Simulation summary

a-In0.52Zn0.48O1.26 by r2SCAN+rVV10 (remark: a learned potential made the glass; this method failed its lab check; its conductivities tend to be low) → Allen-Feldman thermal conductivity (100 K) 0.465 W/(m K), Allen-Feldman thermal conductivity (150 K) 0.600 W/(m K), Allen-Feldman thermal conductivity (200 K) 0.691 W/(m K), Allen-Feldman thermal conductivity (250 K) 0.752 W/(m K), Allen-Feldman thermal conductivity (400 K) 0.842 W/(m K), Allen-Feldman thermal conductivity (500 K) 0.868 W/(m K)
a-As31Te69 by r2SCAN+rVV10 (remark: a learned potential made the glass; this method failed its lab check; its conductivities tend to be low) → Allen-Feldman thermal conductivity (100 K) 0.128 W/(m K), Allen-Feldman thermal conductivity (150 K) 0.132 W/(m K), Allen-Feldman thermal conductivity (200 K) 0.134 W/(m K), Allen-Feldman thermal conductivity (250 K) 0.134 W/(m K), Allen-Feldman thermal conductivity (400 K) 0.135 W/(m K), Allen-Feldman thermal conductivity (500 K) 0.135 W/(m K)